Task: estimate the r2SCAN+rVV10 result for the etch step SF6(g) → 3 F (each on 1 Si) + SF3 (near the surface, with no covalent bond to it), where the SF3 is held as a cation (SF6 breaking its S-F bond) on clean CoSi₂(111) surface terminated by a Si-Co-Si trilayer (1.10 nm² slab cell).
Answer: F-S distance at the transition state (a bond that the reaction breaks) 1.85 Å and lower bound on the transition state's imaginary frequency 455 cm-1

Task: estimate the r2SCAN+rVV10 result for the etch step SF6(g) → F (on 1 Ti) + SF5 (on 1 O) (SF6 breaking its S-F bond) on bare anatase TiO2(101) (1.16 nm² cell).
Answer: F-S distance at the transition state (a bond that the reaction breaks) 2.39 Å and lower bound on the transition state's imaginary frequency 218 cm-1